Simulation summary

Q: What does r²SCAN give for Ca3Ru2O7 (space group Cmc21) (temp. 600 K)?
A: The lattice thermal conductivity along the a axis is 3.0 W/m·K, the lattice thermal conductivity κl in the b direction is 3.0 W/m·K and the c-axis lattice thermal conductivity is 3.4 W/m·K.

Task: estimate the r2SCAN+U result for Cr2(PO4)I (space group P21/c) (at 300 K).
Answer: lattice thermal conductivity along the a axis 2.7 W/m·K, lattice thermal conductivity κl in the b direction 1.9 W/m·K and c-axis lattice thermal conductivity 2.6 W/m·K

Task: estimate the r2SCAN+rVV10 result for ordered Mg0.25Cd0.75Te (space group Amm2) (temp. 300 K).
Answer: lattice thermal conductivity 4.0 W/m·K, isotopically pure lattice thermal conductivity 4.0 W/m·K, lattice thermal conductivity including grain-boundary scattering (100 nm grains) 2.0 W/m·K, lattice thermal diffusivity 3.4 mm²/s, constant-volume volumetric heat capacity ρc_v 1.17 MJ/(m³ K) and heat-capacity-weighted anharmonic phonon linewidth as a percentage of frequency 1.9

Q: What does r²SCAN give for LaMoN3 (space group R3c) (temp. 300 K)?
A: The lattice thermal conductivity along the a axis is 5.4 W/m·K, the lattice thermal conductivity κl in the b direction is 5.4 W/m·K and the c-axis lattice thermal conductivity is 4.9 W/m·K.

Q: What does r2SCAN+rVV10 give for TlSmTe2 (space group R-3m) (temp. 300 K)?
A: The lattice thermal conductivity along the a axis is 1.4 W/m·K, the lattice thermal conductivity κl in the b direction is 1.4 W/m·K and the c-axis lattice thermal conductivity is 1.2 W/m·K.

Q: What does r²SCAN give for Y(CN2)F (space group P21/m) (temp. 300 K)?
A: The lattice thermal conductivity along the a axis is 6.6 W/m·K, the lattice thermal conductivity κl in the b direction is 7.4 W/m·K and the c-axis lattice thermal conductivity is 5.5 W/m·K.

Task: estimate the r²SCAN result for Mg(IO3)2 (space group P21) (temp. 300 K).
Answer: lattice thermal conductivity 2.5 W/m·K, isotopically pure lattice thermal conductivity 2.5 W/m·K, lattice thermal conductivity including grain-boundary scattering (100 nm grains) 1.9 W/m·K, lattice thermal diffusivity 1.2 mm²/s, constant-volume volumetric heat capacity ρc_v 2.12 MJ/(m³ K) and heat-capacity-weighted anharmonic phonon linewidth as a percentage of frequency 2.4

Task: estimate the r²SCAN result for Mg2Pd3O8 (space group C2/m) (at 300 K).
Answer: lattice thermal conductivity 30 W/m·K, isotopically pure lattice thermal conductivity 31 W/m·K, lattice thermal conductivity including grain-boundary scattering (100 nm grains) 14 W/m·K, lattice thermal diffusivity 11 mm²/s, constant-volume volumetric heat capacity ρc_v 2.65 MJ/(m³ K) and heat-capacity-weighted anharmonic phonon linewidth as a percentage of frequency 0.83